monoclinic AgCuGa₂Te₂Se₂ (space group C2), Te monovacancy by DD-RSH-CAM → transition level above valence band (-1/-2) 1.10 eV, transition level below conduction band (-1/-2) 0.43 eV
defect chalcopyrite zinc gallium sulfide, point defect Ga<sub>i</sub> by r2SCAN with HSE06 band edges → transition level above valence band (+3/+1) 2.25 eV, transition level below conduction band (+3/+1) 1.30 eV
carbon (space group #227), As<sub>C</sub>-P<sub>C</sub> pair by r2SCAN meta-GGA → transition level above valence band (+2/+1) 2.44 eV
yttrium molybdate (space group #113), point defect C<sub>O</sub>, at (0.37, 0.87, 0.69) on a 4e lattice site by r2SCAN with HSE06 band edges (remark: further charges may be stable) → transition level above valence band (+4/+3) 1.05 eV, transition level below conduction band (+4/+3) 3.97 eV
non-crystalline La<sub>2</sub>O<sub>3</sub>, point defect Ag<sub>La</sub>, site-averaged by r2SCAN meta-GGA (remark: the same calculation in HSE06 failed its lab check; a learned potential made the glass) → transition level above valence band (-1/-2) 1.03 eV
Ru2HfSi (space group Fm-3m), C on Si's site by HSE06 hybrid DFT → transition level above valence band (-2/-3) 0.43 eV, transition level below conduction band (-2/-3) 0.41 eV, transition level above valence band (-3/-4) 0.55 eV, transition level below conduction band (-3/-4) 0.28 eV
stannite copper cadmium tin sulphide, point defect Sb<sub>Sn</sub> by HSE06 hybrid DFT → transition level above valence band (+1/0) 0.79 eV, transition level below conduction band (+1/0) 0.42 eV, transition level above valence band (0/-1) 1.21 eV, transition level below conduction band (0/-1) 0.00 eV
As<sub>2</sub>TeSe<sub>2</sub> (space group #12), point defect Te<sub>As</sub>, Wyckoff site 4i, x = 0.12, y = 0, z = 0.43 by r2SCAN+rVV10 with HSE06 band edges → transition level above valence band (+1/-1) 0.62 eV, transition level below conduction band (+1/-1) 0.38 eV
Ca3TeO6 (space group P21/c), interstitial O by r2SCAN with HSE06 band edges → transition level above valence band (+2/+1) 0.39 eV
monoclinic aluminum orthoniobate, point defect Nb<sub>i</sub> by r2SCAN with HSE06 band edges → transition level above valence band (+5/+4) 2.03 eV, transition level below conduction band (+5/+4) 2.65 eV, transition level above valence band (+4/+3) 2.19 eV, transition level below conduction band (+4/+3) 2.48 eV, transition level above valence band (+3/+2) 2.90 eV, transition level below conduction band (+3/+2) 1.78 eV
cubic boron monoarsenide (space group #216), point defect As<sub>i</sub> by HSE06 hybrid DFT → transition level above valence band (+1/0) 0.36 eV, transition level below conduction band (+1/0) 1.47 eV, transition level above valence band (0/-1) 0.94 eV, transition level below conduction band (0/-1) 0.89 eV
skutterudite cobalt triarsenide (space group #204), point defect O<sub>As</sub> by HSE06 hybrid DFT (remark: further charges may be stable) → transition level above valence band (0/-1) 0.06 eV, transition level below conduction band (0/-1) 0.55 eV
BaLa2PtO5 (space group P4/mbm), Ba on La's site by r2SCAN with HSE06 band edges (remark: further charges may be stable) → transition level above valence band (0/-1) 0.59 eV, transition level below conduction band (0/-1) 3.08 eV
Hf<sub>3</sub>CeO<sub>8</sub> (space group #2), point defect O<sub>i</sub> by r2SCAN with HSE06 band edges → transition level above valence band (+2/+1) 0.69 eV
GaLa<sub>2</sub>N<sub>3</sub> (space group #15), point defect Ga<sub>La</sub>, 8f site at (0.24, 0.21, 0.85) by r2SCAN with HSE06 band edges → transition level above valence band (0/-1) 2.03 eV, transition level below conduction band (0/-1) 0.60 eV, transition level above valence band (-1/-2) 2.08 eV, transition level below conduction band (-1/-2) 0.55 eV
Cu2CdGeTeSe3 (space group Cm), Sb on Ge's site by HSE06 hybrid DFT → transition level above valence band (+1/0) 0.62 eV, transition level below conduction band (+1/0) 0.18 eV